First-principles data

PtIn2 (space group Fm-3m) by PBEsol => elastic constant C44 32.83 GPa, Poisson's ratio (Hill average) 0.369, longitudinal speed of sound in a polycrystal 3.699 km/s, transverse speed of sound in a polycrystal 1.686 km/s, elastic Debye temperature 203.2 K
rhombohedral YLiS₂ (space group R3̄m) by PET-OMAD-S (machine-learned potential) => elastic constant C44 23.02 GPa, Poisson's ratio (Hill average) 0.247, longitudinal speed of sound in a polycrystal 5.229 km/s, transverse speed of sound in a polycrystal 3.032 km/s, elastic Debye temperature 371.6 K
tetragonal Al₆WCu (space group P4/mmm) by EAM (force field) => elastic constant C44 43.75 GPa, Poisson's ratio (Hill average) 0.325, longitudinal speed of sound in a polycrystal 4.973 km/s, transverse speed of sound in a polycrystal 2.532 km/s, elastic Debye temperature 333.7 K
LuBi2O4Br (space group P4/mmm) by PET-OMAD-S (machine-learned potential) => elastic constant C44 26.47 GPa, Poisson's ratio (Hill average) 0.257, longitudinal speed of sound in a polycrystal 3.950 km/s, transverse speed of sound in a polycrystal 2.259 km/s, elastic Debye temperature 291.2 K